Calculated properties

Bi substituting for Sc in Sc2SbSe (space group R-3m) (1 in 14) was studied in HSE06, where its DOS within ~0.4 eV of EF equals 0.388 states/eV per atom.
Arsenic substituting for germanium (As_Ge) (3-fold site) in monoclinic La₂Pt₂Ge₃ (space group No. 11) (site fraction 1/12) was studied in SOGGA (remark: doubtful: it includes the strain energy of another functional's geometry), where its energy of substitution equals -0.26 eV.
The (010) surface plane of monoclinic SrAgBiSe₃ (space group No. 11) (t_film = 4.2 Å) was studied in r2SCAN+D3(BJ), where its ionization potential (IP) equals 5.32 eV.
A neutral tellurium-site vacancy (V_Te) (site 4 of 6) in triclinic BeCd₃Zn₂Te₆ (space group No. 1) (24-site supercell) was studied in M08-HX, where its computed largest Eg near the Fermi energy equals 3.693 eV and its computed E_LUMO − E_HOMO equals 3.693 eV.
An atomically thin sheet of monoclinic ordered Hf₀.₅Ti₀.₅Te₂ (space group No. 10) (N = 3 layers) was studied in rVV10, where its DOS within ~0.2 eV of EF equals 0.353 states/eV per atom.
Within MACE-MPA-0 (machine-learned potential), cadmium substituting for gold (Cd_Au) in L11 AuCu (site fraction 1/16) is found to have an energy of substitution of -0.04 eV.
A neutral copper-site vacancy (V_Cu) in triclinic BaCu₂Sb₂Se₆ (space group No. 2) (33-atom supercell, referenced to the pure elements) was studied in PET-OMat-S+D3(BJ) (machine-learned potential), where its E_f equals -0.17 eV.
Within PBEsol, a neutral copper interstitial defect (Cuᵢ) in orthorhombic ordered In₀.₂₅Ga₀.₇₅As₀.₇₅Sb₀.₂₅ (space group No. 38) (32-site supercell) is found to have a computed E_LUMO − E_HOMO of 0.000 eV.